Calculated properties

Calculations on Mn at the Rh(111)/TiN(001) coincidence interface (one solute per 1.00 nm² of interface, lattice-matched at 16:11 surface cells with a 4.3° twist, mismatch strain of 2.4% and -0.8% taken up by TiN) with DFT (PBEsol) (remark: the same calculation in r2SCAN missed its lab check; an idealized interface, with no sites tried inside the TiN) yield a Rice-Wang strengthening energy per solute atom (positive = strengthening, negative = embrittling), solute remaining on the Rh surface of 0.04 eV.